Simulation summary

NbBa3As3O in Pnma by r²SCAN+rVV10 -> density ρ 4.89 g/cm³, decomposition energy (negative if stable) -48 meV atom⁻¹, cohesion energy 4.88 eV per atom
AlTa3 in Cmcm by revTPSS -> net spin moment 0.00 μB/atom
Ti3O4 in I4/mmm by r2SCAN -> formation energy per atom -3.02 eV per atom
Au2GeO3 in P2_12_12_1, carriers: electrons by HSE06 -> minimum vertical separation between the two lowest conduction bands near the CBM (HSE06, up to 5 eV) 0.01 eV
In2MgSr in Cmcm, (001) slab by r²SCAN+rVV10 -> work function Φ 3.12 eV
PtRhTe3 in R-3m by r²SCAN+D4 -> average volume per atom 23.8 Å3/atom
bismite (bismuth(III) oxide) by derived from HSE06, and from the Bethe-Salpeter equation (on r²SCAN's bands, from G0W0's gap), with any spin-orbit correction -> lowest bright exciton energy (incl. any SOC shift) 3.14 eV
CuYSrS3 in Pnma by r²SCAN+rVV10 -> net spin moment 0.00 μB/atom
RuCuO4 in Pnc2 by r2SCAN -> B_0 191 GPa
Zn2MgO3 in Cmc2_1 by r2SCAN -> density ρ 4.75 g/cm³, decomposition energy (negative if stable) 34 meV atom⁻¹, cohesion energy 4.23 eV per atom
silicon monoselenide (SiSe) in Cmcm by HSE06 -> calculated smallest direct gap 0.62 eV
MoScO4 in P2/c by r2SCAN (remark: without LO-TO splitting) -> highest optical phonon frequency at Γ 804 cm⁻¹
PdBa4O6 in R-3c by AMSET without the carriers' screening of phonons (r²SCAN's bands fitted to HSE06's, with spin-orbit coupling) -> Fröhlich scattering fraction for holes in the impurity-free crystal at 900 K 100 %, AMSET p-type PF_best/PF_worst at 900 K and the optimal doping for the best axis 3.2, maximum p-type power factor along the best axis at 900 K from AMSET 2.4 μW/(cm K²), AMSET electrical conductivity at 900 K for a hole concentration of 10¹⁹ cm⁻³ 1 S/cm, hole mobility at p = 10¹⁹ cm⁻³ and 900 K (AMSET) 1 cm² V⁻¹ s⁻¹
Zr6Sn2O in P4/mnc by PBEsol -> average volume per atom 19.5 Å3/atom
LaGaOSe2 in Pca21 by r2SCAN -> average volume per atom 22.1 Å3/atom
MgHg2Se3 in Imm2 by r²SCAN+rVV10 -> maximum acousto-optic figure of merit M_2 for longitudinal waves 73.07 10⁻¹⁵ s³/kg, max. Brillouin FOM (n⁷p²/ρv) 788.3 10⁻⁹ m² s/kg, pressure coefficient of the mean refractive index -19.47 10⁻³ per GPa, maximum stress-optic constant C 34.9 per TPa
IrMnCl6 in C2 by time-dependent r²SCAN -> main EELS peak energy (TDDFT) 23.1 eV
GaZnAgTe3 in Cm, temperature: 300, grain: 20, mass of: Te, mass: 79.0 by Boltzmann equation in r²SCAN+rVV10, with Te's mass set to 79 -> directionally averaged κ_L at 300 K from the r2SCAN phonon BTE with one element's mass altered 2.93 W/(m·K), r2SCAN Boltzmann-transport lattice thermal conductivity κ_l along the best-conducting direction at 300 K after mass substitution on one element 3.41 W/(m·K), lattice thermal conductivity along the least conductive direction at 300 K (BTE, r2SCAN, one element's atomic mass modified) 2.56 W/(m·K), ratio of maximum to minimum directional lattice thermal conductivity at 300 K from the Boltzmann transport equation with r2SCAN and an altered atomic mass for one element 1.33, isotopically pure average lattice thermal conductivity at 300 K (r2SCAN, BTE, one element's mass changed) 2.95 W/(m·K), mean relative phonon linewidth at 300 K (BTE, r2SCAN, one element's mass changed) 2.88 %
Ir4SrGe2 in P4_2/mnm by r2SCAN -> net spin moment 0.00 μB/atom
ZnNd2BaS5 in I4/mcm, (112) slab by r2SCAN (remark: may be polar) -> γ_surf 0.85 J/m2
MgGa2N2 in R-3m by AMSET without the carriers' screening of phonons (r²SCAN's bands fitted to HSE06's, with spin-orbit coupling) -> AMSET-calculated hole mobility μ_h at 300 K 130 cm² V⁻¹ s⁻¹, AMSET-calculated p-type power factor maximized over carrier concentration at 300 K 16.8 μW/(cm K²), AMSET thermopower at 300 K for 10¹⁹ cm⁻³ hole doping 358 μV/K, ZT_max (p-type, T = 300 K, κ_ph assumed) 0.46, AMSET-calculated p-type mobility at 300 K along the axis with the second-highest mobility 9 cm² V⁻¹ s⁻¹, intrinsic hole–polar-phonon scattering rate at 300 K 16.9 per ps
Mo5SrO8 in P2_1/c, gap: HSE06, wavelength: 1000, pitch: 450, height: 499 by Meep, on r²SCAN with the gap of HSE06 -> metalens zone efficiency at 1000 nm 11.2 %
ZrCoGe in Pnma by r2SCAN -> density ρ 7.90 g/cm³, decomposition energy (negative if stable) -53 meV atom⁻¹, cohesion energy 5.45 eV per atom, N(E_F) 0.64 per eV per atom
CuZr6O in P-1, (1-12) slab by r2SCAN -> work function Φ 3.59 eV
Na2Ge(OH)6 in P-3 by r2SCAN -> shear modulus G 21 GPa, elastic modulus (E) 52 GPa
SiAs4Se4 in P-3m1 by r²SCAN+D4 -> shear modulus G 25 GPa, elastic modulus (E) 60 GPa
CdI2-type silicon disulfide by strained cells' stresses (r²SCAN+rVV10) -> longitudinal elastic constant c_l (input to AMSET) 89 GPa
Ge2SbTe4 in C2/m by r²SCAN+rVV10 -> current spin polarization P (majority minus minority) 0.00 %, rms electron velocity at the Fermi level 5.28 10⁵ m/s, lowest Drude plasma frequency in any crystal direction 2.69 eV, ρ_0λ 31.0 10⁻¹⁶ Ω m², minimum ρλ over the transport axes 27.2 10⁻¹⁶ Ω m², resistivity scaling figure of merit ρ_0 × λ (worst axis) 36.2 10⁻¹⁶ Ω m²
ZnSr2AsN in P2_1/m by r2SCAN -> shear modulus G 35 GPa, elastic modulus (E) 88 GPa
K2ZrTe3 in P21/c by r²SCAN+rVV10 -> net spin moment 0.00 μB/atom
VCaO2 in R-3m by Meep, on r²SCAN with the gap of HSE06 -> wire-grid polarizer extinction ratio at 193 nm 7.0 dB, WGP transmittance at 193 nm 62 %
Cu2AgSbS4 in I-42m, (102) slab by r²SCAN+rVV10 -> work function Φ 5.60 eV